First-principles data

NbS2F2 [P-1], neutral F vacancy (site 1 of 2), 30-atom cell, μ_i = μ_i(pure element); r²SCAN+rVV10; formation energy: 5.1 eV
Ag8Al3 (1 0 0) surface [C2/m], film thickness 8.8 Å; hybrid DFT (HSE06); work function: 4.1 eV
scandium tribromide, Br-site Se in a sheet, doped with 4.17% selenium; sX-LDA; electron affinity: 5.9 eV
stannite-type Cu2HgSnTe4, Hg-site Mg, sublattice concentration 1/4; DFT-PBEsol; computed gap between filled and empty levels: 0.000 eV
ordered BaSn0.5Ge0.5 (0 1 0) surface [Amm2], film thickness 5.2 Å; DFT (r2SCAN); work function: 1.8 eV
Ag2InGaTe4 [I-42m], (100) surface, 9.4 Å film; HISS; electron affinity: 4.0 eV
caesium bromide, (10-10) slab, t ≈ 13 Å, outermost Cs atoms replaced with K; HSEsol; ionization energy: 6.2 eV
PtNi8 [I4/mmm], (100) surface, 3.7 Å film; hybrid DFT (HSE06) (remark: doubtful: it includes the strain energy of another functional's geometry); surface energy: 1.5 J/m2